First-principles data

InAlGaP2Sb [Cm] by r2SCAN meta-GGA -> energy of formation -0.33 eV per atom
Rb2CdZnF6 [Fm-3m] by BEEF-vdW -> energy of formation -2.63 eV per atom